{"compound": "bare C54-phase TiSi₂(001)", "system": "surface Si atom (bonded to 2 Si and 3 Ti, and to S of the adsorbate; 0.1 Å below the adsorbate-free surface's top heavy atom) beside reacted SF4 (split into S (on Si and Ti), 3 × F (on Ti) and F (on Si and Ti)), at a coverage of 0.64/nm²", "method": "RPBE ΔSCF on r²SCAN+rVV10 geometries", "remark": "its lab check passed, but had no case like this; the thin slab distorts; the surface is metastable, as it has a lower form; other products may be lower", "BE(Si 2p3/2) relative to the Fermi edge with single-line experimental calibration [eV]": 99.71, "ΔBE(Si 2p3/2) vs. the substrate peak [eV]": 0.63}
{"compound": "bare monoclinic HfO2(001)", "system": "Si atom (bonded to N and 3 C; Si-N 1.72 Å, Si-C 1.85 to 1.93 Å) of intact adsorbed SiMe3(NHSiMe3), coverage 0.95 per nm²", "method": "r²SCAN ΔSCF on r²SCAN+rVV10 geometries", "remark": "its lab check passed, but had no case like this; the surface is metastable, as it has a lower form; at best metastable, as a reacted form is lower; a bond of the surface opens", "Si 2p3/2 binding energy (referenced to the vacuum level of the adsorbate-free surface, calibrated to one measured line) [eV]": 106.27}
{"compound": "W(110)-(2×1) with 0.5 ML of O in threefold hollow sites", "system": "Si atom (in SiH3; bonded to 3 H, and to 3 W of the surface) of the adsorbed product of the step SiH3(NiPr2) → SiH3* + NiPr2*, at a coverage of 0.88/nm²", "method": "RPBE ΔSCF on r²SCAN+rVV10 geometries", "remark": "its lab check passed, but had no case like this; the product may have lower forms", "BE(Si 2p3/2) relative to the Fermi edge with single-line experimental calibration [eV]": 99.50}
{"compound": "H:Si₀.₅Ge₀.₅(100)-(2×1) with both atoms of every dimer singly H-terminated", "system": "surface Si atom (bonded to 2 Ge, and to N of the adsorbate; level with the adsorbate-free surface's top heavy atom) beside intact adsorbed NH, at a coverage of 0.82/nm²", "method": "HSE06 ΔSCF on r²SCAN+rVV10 geometries", "remark": "one random arrangement of the alloy; at best metastable, as a reacted form is lower; a bond of the surface opens", "Si 2p3/2 binding energy (referenced to the vacuum level of the adsorbate-free surface, calibrated to one measured line) [eV]": 104.45, "ΔBE(Si 2p3/2) vs. the substrate peak [eV]": 0.45}
{"compound": "α-cristobalite SiO2(101) with 4.9 single silanols per nm²", "system": "Si atom (in a molecule with no bond to the surface; bonded to O and 3 C) of intact adsorbed SiMe3(OH), coverage 0.61 per nm²", "method": "PBEsol ΔSCF on r²SCAN+rVV10 geometries", "remark": "its lab check passed, but had no case like this", "Si 2p3/2 binding energy (referenced to the vacuum level of the adsorbate-free surface, calibrated to one measured line) [eV]": 106.58, "ΔBE(Si 2p3/2) vs. the substrate peak [eV]": -1.83}
{"compound": "H-terminated Si(100)-(2×1) (one H per dimer atom)", "system": "surface Si atom (bonded to 3 Si, and to C of the adsorbate; level with the adsorbate-free surface's top heavy atom) beside the adsorbed product of the step Si-H* + CoCp2 → Si-C5H5* + CoH(C5H5), at a coverage of 0.85/nm²", "method": "PBEsol ΔSCF on r²SCAN+rVV10 geometries", "remark": "the product may have lower forms", "Si 2p3/2 binding energy (referenced to the vacuum level of the adsorbate-free surface, calibrated to one measured line) [eV]": 104.37, "ΔBE(Si 2p3/2) vs. the substrate peak [eV]": 0.37}
{"compound": "CoSi₂(111) without adsorbates, its outer trilayer consisting of one Co plane between two Si planes", "system": "surface Si atom (bonded to 4 Co, and to Hf of the adsorbate; 1.5 Å below the adsorbate-free surface's top heavy atom) beside intact adsorbed HfCp(NMe2)3, at a coverage of 0.91/nm²", "method": "r²SCAN ΔSCF on r²SCAN+rVV10 geometries", "remark": "its lab check passed, but had no case like this; partly dissociated, with a bond stretched by over 18%", "BE(Si 2p3/2) relative to the Fermi edge with single-line experimental calibration [eV]": 99.36, "ΔBE(Si 2p3/2) vs. the substrate peak [eV]": -0.03, "ΔBE_initial(Si 2p3/2) vs. substrate peak [eV]": 0.02, "relaxation contribution to the Si 2p3/2 chemical shift with respect to the substrate peak [eV]": -0.05}
{"compound": "bare InP(110)", "system": "Si atom (in ClH2Si; bonded to 2 H and Cl, and to P of the surface) of reacted SiH2Cl2 (split into ClH2Si (on P) and Cl (on In)), coverage 0.68 per nm²", "method": "HSE06 ΔSCF on r²SCAN+rVV10 geometries", "remark": "its lab check passed, but had no case like this; other products may be lower", "Si 2p3/2 binding energy (referenced to the vacuum level of the adsorbate-free surface, calibrated to one measured line) [eV]": 106.55}
{"compound": "bare Cu(111)", "system": "Si atom (bonded to 2 H and 2 N, and to 2 Cu of the surface) of intact adsorbed SiH2(NEt2)2, coverage 0.67 per nm²", "method": "PBEsol ΔSCF on r²SCAN+rVV10 geometries", "remark": "its lab check passed, but had no case like this", "BE(Si 2p3/2) relative to the Fermi edge with single-line experimental calibration [eV]": 100.70}
{"compound": "bare β-Si3N4(10-10)", "system": "surface Si atom (bonded to 3 N, and to O of the adsorbate; 0.3 Å above the adsorbate-free surface's top heavy atom; one of 2 alike) beside reacted acetylacetone (enol) (split into C5H7O2 (on Si) and H (on N)), coverage 0.76 per nm²", "method": "r²SCAN ΔSCF on r²SCAN+rVV10 geometries", "remark": "its lab check passed, but had no case like this; other products may be lower", "Si 2p3/2 binding energy (referenced to the vacuum level of the adsorbate-free surface, calibrated to one measured line) [eV]": 108.13, "ΔBE(Si 2p3/2) vs. the substrate peak [eV]": 0.74, "ΔBE_initial(Si 2p3/2) vs. substrate peak [eV]": 0.58, "relaxation contribution to the Si 2p3/2 chemical shift with respect to the substrate peak [eV]": 0.16}